DFT results

formula & symmetry & theory & result \\
\hline
Sr$_2$ZnGa & P2$_1$/m & DFT-r2SCAN & electric field gradient V$_{zz}$ at Zn -7.77 ×10²¹ V/m²; quadrupole asymmetry parameter for zinc 0.96; magnitude of e²qQ/h at the Zn site 22.9 MHz; highest pure quadrupole resonance frequency of zinc 6.10 MHz; electric field gradient V$_{zz}$ at Ga 4.04 ×10²¹ V/m²; quadrupole asymmetry parameter for gallium 0.98 \\
Tl$_6$SnBr$_8$ & R$\bar{3}$ & r²SCAN+rVV10 & Br 4p electron count per atom (filled states) 5.4; band center ε_4p − E$_{VBM}$ of occupied Br states -2.01 eV \\
Ba$_3$Pb$_2$(BO$_3$)$_3$Br & C222$_1$ & DFT-r2SCAN & stiffness coefficient c$_{44}$ 26.1 GPa; stiffness coefficient c$_{55}$ 29.5 GPa; stiffness coefficient c$_{66}$ 23.4 GPa \\
Ba$_4$Sr$_4$Cu$_5$Co$_3$O$_{24}$ & P1 & DFT-HSE06 & maximum magnitude of the atomic-sphere moment μ(Co) 2.69 Bohr magnetons; maximum magnitude of the atomic-sphere moment μ(Cu) 0.83 Bohr magnetons; maximum magnitude of the atomic-sphere moment μ(O) 0.55 Bohr magnetons \\